DFT results

[Boltzmann equation in r²SCAN] LaLu(PO4)2 (I-4m2): off-diagonal share of the lattice thermal conductivity at 300 K from r2SCAN Boltzmann transport = 4.53 %, highest-to-lowest directional ratio of lattice thermal conductivity κl at 300 K obtained by solving the BTE with r2SCAN force constants = 1.19, worst-direction phonon thermal conductivity kph at 300 K (Boltzmann transport, r2SCAN) = 4.89 W/mK, r2SCAN BTE mode-averaged phonon linewidth normalized by frequency at 300 K = 1.57 %, lattice thermal conductivity (κxx + κyy + κzz)/3 at 300 K (r2SCAN, BTE) = 5.20 W/mK, direction-averaged κL (r2SCAN, 300 K, 20 nm grains) = 2.61 W/mK